First-principles data

formula	space group	functional	remark	result
Sr4TaVO8	Cmmm	hybrid DFT (HSE06)	-	calculated direct gap Eg^dir 2.77 eV; calculated band gap with SOC 2.67 eV
double perovskite Nd2MgIrO6	-	hybrid DFT (HSE06)	4f levels left out	calculated direct gap Eg^dir 1.53 eV
YbBiGeO5	Pbca	DFT (r2SCAN)	-	calculated direct gap Eg^dir 1.05 eV; calculated band gap with SOC 0.81 eV
GdSiTe3	R-3	r²SCAN+rVV10	-	calculated direct gap Eg^dir 1.21 eV; calculated band gap with SOC 0.96 eV